N on O's site in a stack of monoclinic HfO2(010) between Mo(110) electrodes, 7.1 Å from the electrode's outer plane at interface 1, in the monoclinic HfO2, at a site bonded to 3 Hf, 9.4×10¹³ per cm² by HSE (remark: one site in one model) => defect charge q for the Fermi level at that of the electrode -1 e, Bader charge transfer from defect to electrode, in electrons gained by the electrode -0.26, distance from the N atom to its nearest bonded neighbour, Hf 1.970 angstrom, charge state of the N atom by Bader charge partitioning -1.70 e
N on O's site in a stack of amorphous HfO2 between Pt(111) electrodes, 8.9 Å from the electrode's outer plane at interface 1, in the amorphous HfO2, at a site bonded to 4 Hf, 9.9×10¹³ per cm² by HSE (remark: one site in one model; the charge is unsure; includes a false magnetism of the electrode) => defect charge q for the Fermi level at that of the electrode -1 e